According to r2SCAN, initial state alone, Co$_2$ScSn (P4/mmm) (element: Sn) has a site-averaged Sn 3d5/2 BE (initial-state approximation) of 484.45 eV and a site-to-site spread (max − min) of Sn 3d5/2 binding energies in the initial-state approximation of 0.09 eV. At the r2SCAN, initial state alone level, Y2CoSnO6 (Pmc21) (element: Sn) shows a site-averaged Sn 3d5/2 BE (initial-state approximation) of 484.78 eV and a site-to-site spread (max − min) of Sn 3d5/2 binding energies in the initial-state approximation of 0.01 eV.